Computed values

We ran HSE06 hybrid DFT on a neutral vacancy on the O sublattice in YRuPO in P4/nmm (supercell size: 32 atoms) and found that its average DOS within approximately ±0.4 eV of the Fermi level is 0.174 states/eV per atom. When a N dopant on an O site in Ba2NiOsO6 in Fm-3m (1 in every 24 substituted) is calculated with HSE06 hybrid DFT (remark: doubtful: the cells may be in different spin or electronic states, so their differences needn't come from the stated change), the average DOS within approximately ±0.4 eV of the Fermi level is 0.019 states/eV per atom. We ran SCAN+rVV10 on a neutral vacancy on the P sublattice (3-fold site) in MnPdP in P31m (supercell size: 27 atoms) and found that its average DOS within approximately ±0.4 eV of the Fermi level is 0.558 states/eV per atom, its DOS spin polarization near E_F is -22.31 %, its M_tot per cell is 28.54 μB and its largest atomic spin magnetic moment is 3.724 μB. When a neutral vacancy on the Si sublattice (site 2 of 6) in SnSi6C in P3m1 (supercell size: 32 atoms) is calculated with v2-sregTM, the average DOS within approximately ±0.4 eV of the Fermi level is 0.205 states/eV per atom. We ran LAK on Ca2PdNiAs4 in Pm and found that its average DOS within approximately ±0.4 eV of the Fermi level is 0.360 states/eV per atom. When Ba2CaZn11 in Immm is calculated with GGA-PBEsol (remark: doubtful: the cells may differ in a second way, such as a distortion that only some of them made, so their differences needn't come from the stated change), the average DOS within approximately ±0.4 eV of the Fermi level is 0.474 states/eV per atom, the modulus of rigidity (Hill average) is 20.55 GPa and the aggregate Young's modulus Y (VRH) is 53.29 GPa. When neutral antisite Rh on the vanadium sublattice in Mg2VRh5B2 in P4/mbm (supercell size: 40 atoms) is calculated with r2SCAN meta-GGA, the average DOS within approximately ±0.4 eV of the Fermi level is 0.373 states/eV per atom, the DOS spin polarization near E_F is 10.55 % and the largest atomic spin magnetic moment is 0.653 μB. We ran GGA-PBEsol on neutral antisite Co on the Zn sublattice in Sc4CoZnGa2 in R-3m (supercell size: 32 atoms) and found that its average DOS within approximately ±0.4 eV of the Fermi level is 0.579 states/eV per atom, its DOS spin polarization near E_F is 2.75 %, its M_tot per cell is 2.659 μB and its largest atomic spin magnetic moment is 1.011 μB. When Ta substituting for Nb in TiNb2V2B6 in Cmmm (1 in 8) is calculated with OFR2, the average DOS within approximately ±0.4 eV of the Fermi level is 0.261 states/eV per atom. When the neutral H interstitial in MgY2Sn9 in P4/mmm (supercell size: 24 atoms) is calculated with BEEF-vdW, the average DOS within approximately ±0.4 eV of the Fermi level is 0.485 states/eV per atom. When a neutral vacancy on the Al sublattice in TiWMoAl in F-43m (supercell size: 32 atoms) is calculated with optB86b-vdW, the average DOS within approximately ±0.4 eV of the Fermi level is 0.728 states/eV per atom. We ran SOGGA on a neutral vacancy on the Ti sublattice (next to 12 Fe, 3 Pt and 1 Ti) in Ti3Fe8Pt in P3m1 (supercell size: 36 atoms) (remark: doubtful) and found that its average DOS within approximately ±0.4 eV of the Fermi level is 1.127 states/eV per atom, its DOS spin polarization near E_F is -15.02 %, its M_tot per cell is 42.43 μB and its largest atomic spin magnetic moment is 2.204 μB.